[DFT (PBEsol)] CdCu2GeS2Te2 in P1, no. 1: ΔEf = -0.22 eV per atom